formula	symmetry	system	method	remark	result
LiMgH3 (11-20)	R-3, #148	film thickness 7.4 Å	HSE06	-	calculated band gap 4.3 eV
PtNi2Si3	R3m	-	PBEsol	-	volume 13 Å³/atom
Mg2Pb3S4Se	R-3m	(11-20) surface, 4.0 Å film	optPBE-vdW	-	ionization potential 5.5 eV
Ba2SrLaRuZnO8	Amm2, #38	-	PBEsol	-	magnetic moment 0.2 μB/atom
Cd3Se2Te	Fdd2, #43	-	r²SCAN	-	lattice constant a 8.875 Å; lattice constant b 26.62 Å; lattice constant c 12.54 Å
FeIr2Ni8 (001)	C2/m, #12	film thickness 10.9 Å	HSE06	doubtful: the run may have ended in a false, metastable or unconverged electronic or spin state	magnetic moment 1.1 μB/atom
TaNb2Mo3	Pmma, #51	-	r²SCAN	-	density of states within about 0.4 eV of the Fermi level 0.730 states/eV per atom
Zr4Zn2In5	P2/m, #10	-	r²SCAN+SOC	-	volume 21 Å³/atom